[HSE06 hybrid DFT] Cs2NiVS4 (C2/c, no. 15): calculated lowest direct bandgap = 2.11 eV
[HSE06 hybrid DFT] LaNpO5 (C2/c, no. 15): calculated lowest direct bandgap = 3.07 eV, bandgap calculated with spin–orbit coupling (SOC) = 2.62 eV, calculated min. direct gap (incl. SOC) = 2.62 eV
[HSE06 hybrid DFT] SrMgSi2O6 (C2/c): calculated lowest direct bandgap = 6.25 eV, bandgap calculated with spin–orbit coupling (SOC) = 6.22 eV
[HSE06 hybrid DFT] K2ZnSi (Cmcm, no. 63): calculated lowest direct bandgap = 1.07 eV, bandgap calculated with spin–orbit coupling (SOC) = 0.77 eV
[HSE06 hybrid DFT] WO(PO4) (P2_12_12_1, no. 19): calculated lowest direct bandgap = 0.94 eV
[r2SCAN meta-GGA] NaPtPuO6 (P-31c, no. 163): calculated lowest direct bandgap = 1.13 eV, bandgap calculated with spin–orbit coupling (SOC) = 0.84 eV
[HSE06 hybrid DFT] BaMgCdBr6 (P-31c): calculated lowest direct bandgap = 4.77 eV, bandgap calculated with spin–orbit coupling (SOC) = 4.63 eV, calculated min. direct gap (incl. SOC) = 4.63 eV
[HSE06 hybrid DFT] C8H5ClN2O2 (P2_1/c, no. 14): calculated lowest direct bandgap = 3.02 eV, bandgap calculated with spin–orbit coupling (SOC) = 3.00 eV
[HSE06 hybrid DFT] RbKUO4 (I4mm, no. 107): calculated lowest direct bandgap = 4.02 eV, bandgap calculated with spin–orbit coupling (SOC) = 3.15 eV, calculated min. direct gap (incl. SOC) = 3.62 eV
[HSE06 hybrid DFT] KInUCl6 (P-31c, no. 163): calculated lowest direct bandgap = 2.94 eV
[HSE06 hybrid DFT] SrHg2O2Cl2 (P2_1/c, no. 14): calculated lowest direct bandgap = 3.14 eV, bandgap calculated with spin–orbit coupling (SOC) = 3.05 eV, calculated min. direct gap (incl. SOC) = 3.10 eV
[HSE06 hybrid DFT] UBr2F2 (C2/m, no. 12): calculated lowest direct bandgap = 3.12 eV